First-principles data

| crystal | space group | system | theory | remark | result |
|---|---|---|---|---|---|
| Hf6AlN | R-3, rhombohedral | - | PET-OMAD-S (machine-learned potential) | - | stiffness matrix element C44 46.28 GPa; Poisson's ratio νH in the Hill approximation 0.325; longitudinal wave velocity of the polycrystalline aggregate 3.848 km/s; shear sound speed (polycrystalline) 1.961 km/s; Debye temperature (elastic) 246.3 K |
| Sc2CoSi2 | P4/mbm, tetragonal | (100) slab, 15.2-Å-thick slab | DFT-HSE06 | doubtful: it includes the strain energy of another functional's geometry | surface formation energy 1.9 J/m2 |
| CuZnP2O7 | C2/c, monoclinic | - | BEEF-vdW | doubtful: it includes the strain energy of another functional's geometry | formation energy per atom -1.8 eV atom⁻¹ |
| Mn5Fe | Cmmm, orthorhombic | (010) slab, 10.6-Å-thick slab | DFT-PBEsol | doubtful: the cells may be in different spin or electronic states, so their differences needn't come from the stated change | surface formation energy 3.8 J/m2 |
| In5N4P | R3m, rhombohedral | (11-20) slab, 5.4-Å-thick slab | DFT-HSE06 | - | electron affinity χ 4.4 eV |
| Sr2ZnGa3Al4 | P-4m2, tetragonal | substitutional Hg on the Ga site (4-fold site), substitution level 1/12 | DFT-PBEsol | - | energy of substitution 0.1 eV |
| Ru4IrNiAl4 | P4mm, tetragonal | (110) slab, 6.2-Å-thick slab | DFT-r2SCAN | - | mean nearest-neighbour distance 2.513 Å; z_max − z_min of the slab's atomic positions 4.349 Å; minimum interatomic distance 2.442 Å |
| CoPt2Pd2 | I4/mmm, tetragonal | - | EAM (force field) | - | VRH shear modulus G 62.26 GPa; Hill-averaged Young's modulus 171.9 GPa; stiffness matrix element C11 354.3 GPa; stiffness matrix element C12 176.2 GPa; stiffness matrix element C13 213.3 GPa; stiffness matrix element C33 261.0 GPa |